c-BN(001) with a TaAl₃ overlayer; DFT (r2SCAN); interfacial energy 3.23 J/m²
a-Ti₀.₆Ga₀.₄O₁.₃₁N₀.₃₃/GaN gate stack; DFT (r2SCAN) (remark: a learned potential made the glass); density of the dielectric 4.104 g/cm³; ε_∞ of the gate dielectric 4.850